Simulation summary

Within DFT-LDA, layered h-AlN (constrained flat) with 41.7% Sc on the cation sublattice and the dopants restricted to every other c-plane (relaxed lattice, Al$_{28}$Sc$_{20}$N$_{48}$ simulation cell) (remark: not checked against measurements) is found to have an energy relative to the wurtzite-type (B4) structure of 31.6 meV per formula unit.
zincblende GaN with 50% Er cation substitution (fully relaxed, single Ga$_{24}$Er$_{24}$N$_{48}$ SQS) was studied in r2SCAN+rVV10 (remark: not checked against measurements), where its energy relative to the wurtzite-type (B4) structure equals 122.4 meV per formula unit.
zincblende ZnO with 4.17% Sr cation substitution (fully relaxed, single Zn$_{46}$Sr$_2$O$_{48}$ SQS) was studied in r2SCAN meta-GGA (remark: not checked against measurements), where its energy relative to the wurtzite-type (B4) structure equals 20.6 meV per formula unit.
layered hexagonal (held flat) GaN with Ge on 18.8% of the cation sites and compensating vacancies on 6.25% of the cation sites (stress-free, one quasi-random Ga36Ge9N48 cell) was studied in DFT (PBEsol) (remark: not checked against measurements), where its energy relative to the wurtzite-type (B4) structure equals 376.0 meV per formula unit.
rock-salt Al$_{0.67}$Sc$_{0.33}$N with 6.25% Hf substitution and 2.08% compensating cation vacancies (both per cation site) (fully relaxed, single Al$_{28}$Sc$_{16}$Hf$_3$N$_{48}$ SQS) was studied in r2SCAN+rVV10 (remark: this method missed its lab check), where its energy relative to the wurtzite-type (B4) structure equals 51.9 meV per formula unit.
NaCl-type AlN with 12.5% Ca and 12.5% Hf substitution on the cation sublattice (fully relaxed, single Al$_{36}$Ca$_6$Hf$_6$N$_{48}$ SQS) was studied in HSE06 on r2SCAN+rVV10 geometries (remark: the same calculation in r2SCAN+rVV10 missed its lab check), where its energy relative to the wurtzite-type (B4) structure equals 248.7 meV per formula unit.
Within r2SCAN meta-GGA, planar-constrained hexagonal h-AlN with 16.7% of the cations replaced by Mg and 8.33% by Ta (fully relaxed, single Al$_{36}$Mg$_8$Ta$_4$N$_{48}$ SQS) (remark: not checked against measurements) is found to have an energy relative to the wurtzite-type (B4) structure of 133.0 meV per formula unit.
planar-constrained hexagonal h-Al$_{0.67}$Sc$_{0.33}$N with 8.33% of the cations replaced by Mg and 8.33% by Hf (fully relaxed, single Al$_{24}$Sc$_{16}$Hf$_4$Mg$_4$N$_{48}$ SQS) was studied in HSE06 on r2SCAN+rVV10 geometries (remark: not checked against measurements), where its energy relative to the wurtzite-type (B4) structure equals 20.8 meV per formula unit.
layered hexagonal (held flat) Al0.75Sc0.25N with Si on 12.5% of the cation sites and compensating vacancies on 4.17% of the cation sites (stress-free, one quasi-random Al28Sc12Si6N48 cell) was studied in r2SCAN+rVV10 (remark: not checked against measurements), where its energy relative to the wurtzite-type (B4) structure equals 163.9 meV per formula unit.
rock-salt Al$_{0.67}$Sc$_{0.33}$N doped with 8.33 at.% Lu (cation basis) (fully relaxed, single Al$_{28}$Sc$_{16}$Lu$_4$N$_{48}$ SQS) was studied in DFT-LDA (remark: the same calculation in r2SCAN+rVV10 missed its lab check), where its energy relative to the wurtzite-type (B4) structure equals 6.2 meV per formula unit.
zincblende Al$_{0.67}$Sc$_{0.33}$N with 4.17% La cation substitution (fully relaxed, single Al$_{30}$Sc$_{16}$La$_2$N$_{48}$ SQS) was studied in DFT-LDA (remark: not checked against measurements), where its energy relative to the wurtzite-type (B4) structure equals 122.1 meV per formula unit.
Within HSE06 on r2SCAN+rVV10 geometries, layered hexagonal (held flat) ZnO with Sr on 25% of the cation sites (stress-free, one quasi-random Zn36Sr12O48 cell) (remark: not checked against measurements) is found to have an energy relative to the wurtzite-type (B4) structure of 150.1 meV per formula unit.
planar-constrained hexagonal h-GaN with 8.33% of the cations replaced by Sr and 8.33% by Zr (fully relaxed, single Ga$_{40}$Sr$_4$Zr$_4$N$_{48}$ SQS) was studied in HSE06 on r2SCAN+rVV10 geometries (remark: not checked against measurements), where its energy relative to the wurtzite-type (B4) structure equals 385.8 meV per formula unit.
zinc blende GaN co-doped with 25% Ca and 12.5% Ta on the cation sites (fully relaxed, single Ga$_{30}$Ca$_{12}$Ta$_6$N$_{48}$ SQS) was studied in r2SCAN+rVV10 (remark: not checked against measurements), where its energy relative to the wurtzite-type (B4) structure equals 40.8 meV per formula unit.
Within r2SCAN+rVV10, rock salt AlN with Zn on 4.17% of the cation sites and Ti on 4.17% of the cation sites (stress-free, one quasi-random Al44Zn2Ti2N48 cell) (remark: this method missed its lab check) is found to have an energy relative to the wurtzite-type (B4) structure of 298.6 meV per formula unit.
Within DFT-LDA, rock-salt Al$_{0.83}$Sc$_{0.17}$N doped with 12.5 at.% Gd (cation basis) (fully relaxed, single Al$_{34}$Sc$_8$Gd$_6$N$_{48}$ SQS) (remark: the same calculation in r2SCAN+rVV10 missed its lab check) is found to have an energy relative to the wurtzite-type (B4) structure of 165.4 meV per formula unit.
rock salt Al0.83Sc0.17N with In on 16.7% of the cation sites (stress-free, one quasi-random Al32Sc8In8N48 cell) was studied in r2SCAN+rVV10 (remark: this method missed its lab check), where its energy relative to the wurtzite-type (B4) structure equals 308.0 meV per formula unit.
B-doped layered hexagonal Al$_{0.75}$Sc$_{0.25}$N (12.5% of cation sites, layers held flat) (fully relaxed, single Al$_{30}$Sc$_{12}$B$_6$N$_{48}$ SQS) was studied in r2SCAN meta-GGA (remark: not checked against measurements), where its energy relative to the wurtzite-type (B4) structure equals 196.7 meV per formula unit.
Within HSE06 on r2SCAN+rVV10 geometries, zinc blende AlN co-doped with 25% Ca and 25% Ti on the cation sites (fully relaxed, single Al$_{24}$Ca$_{12}$Ti$_{12}$N$_{48}$ SQS) (remark: not checked against measurements) is found to have an energy relative to the wurtzite-type (B4) structure of 157.4 meV per formula unit.
NaCl-type AlN with 33.3% Zn and 16.7% Ta substitution on the cation sublattice (fully relaxed, single Al$_{24}$Zn$_{16}$Ta$_8$N$_{48}$ SQS) was studied in HSE06 on r2SCAN+rVV10 geometries (remark: the same calculation in r2SCAN+rVV10 missed its lab check), where its energy relative to the wurtzite-type (B4) structure equals 273.0 meV per formula unit.
rock-salt AlN doped with 12.5 at.% Sc (cation basis) (fully relaxed, single Al$_{42}$Sc$_6$N$_{48}$ SQS) was studied in r2SCAN meta-GGA (remark: the same calculation in r2SCAN+rVV10 missed its lab check), where its energy relative to the wurtzite-type (B4) structure equals 271.3 meV per formula unit.
rock-salt GaN doped with 8.33 at.% Sb (cation basis) (fully relaxed, single Ga$_{44}$Sb$_4$N$_{48}$ SQS) was studied in HSE06 on r2SCAN+rVV10 geometries (remark: the same calculation in r2SCAN+rVV10 missed its lab check; a structure has almost no gap, so the k-mesh may be too coarse), where its energy relative to the wurtzite-type (B4) structure equals 877.6 meV per formula unit.
ZB GaN:Ca (Ca on 6.25% of cation sites, compensating V_N on 2.08% of N sites) (fully relaxed, single Ga$_{45}$Ca$_3$N$_{47}$ SQS) was studied in r2SCAN meta-GGA (remark: not checked against measurements), where its energy relative to the wurtzite-type (B4) structure equals 23.7 meV per formula unit.
Within DFT (PBEsol), the layered hexagonal polymorph of Al$_{0.75}$Sc$_{0.25}$N (kept unbuckled) with zinc on 6.25% of the metal sites and 2.08% of the nitrogen sites vacant for charge balance (fully relaxed, single Al$_{33}$Sc$_{12}$Zn$_3$N$_{47}$ SQS) (remark: not checked against measurements) is found to have an energy relative to the wurtzite-type (B4) structure of 73.0 meV per formula unit.
Within DFT (PBEsol), Gd-doped layered hexagonal Ga$_{0.75}$Sc$_{0.25}$N (2.08% of cation sites, layers held flat) (fully relaxed, single Ga$_{35}$Sc$_{12}$GdN$_{48}$ SQS) (remark: not checked against measurements) is found to have an energy relative to the wurtzite-type (B4) structure of 240.1 meV per formula unit.
Within r2SCAN meta-GGA, zinc blende AlN co-doped with 12.5% Zn and 4.17% Mo on the cation sites (fully relaxed, single Al$_{40}$Zn$_6$Mo$_2$N$_{48}$ SQS) (remark: not checked against measurements) is found to have an energy relative to the wurtzite-type (B4) structure of 27.7 meV per formula unit.
layered hexagonal (held flat) Al0.67Sc0.33N with In on 2.08% of the cation sites (stress-free, one quasi-random Al31Sc16InN48 cell) was studied in r2SCAN+rVV10 (remark: not checked against measurements), where its energy relative to the wurtzite-type (B4) structure equals 78.4 meV per formula unit.
Within r2SCAN+rVV10, rock-salt ZnO doped with 50 at.% Cd (cation basis) (fully relaxed, single Zn$_{24}$Cd$_{24}$O$_{48}$ SQS) (remark: this method missed its lab check; an electronic state is unsure) is found to have an energy relative to the wurtzite-type (B4) structure of 28.4 meV per formula unit.
Within r2SCAN meta-GGA, zincblende Al$_{0.83}$Sc$_{0.17}$N doped with O on 6.25% of anion sites and compensated by vacancies on 2.08% of cation sites (fully relaxed, single Al$_{39}$Sc$_8$N$_{45}$O$_3$ SQS) (remark: not checked against measurements) is found to have an energy relative to the wurtzite-type (B4) structure of 73.0 meV per formula unit.
Within DFT (PBEsol), zinc blende AlN with Sc on 25% of the cation sites (stress-free, one quasi-random Al36Sc12N48 cell) (remark: not checked against measurements) is found to have an energy relative to the wurtzite-type (B4) structure of 38.7 meV per formula unit.
Within DFT-LDA, zinc blende AlN with Ca on 12.5% of the cation sites and Zr on 12.5% of the cation sites (stress-free, one quasi-random Al36Ca6Zr6N48 cell) (remark: not checked against measurements) is found to have an energy relative to the wurtzite-type (B4) structure of 75.1 meV per formula unit.
Within DFT-LDA, Er-doped layered hexagonal GaN (16.7% of cation sites, layers held flat) (fully relaxed, single Ga$_{40}$Er$_8$N$_{48}$ SQS) (remark: not checked against measurements) is found to have an energy relative to the wurtzite-type (B4) structure of 345.0 meV per formula unit.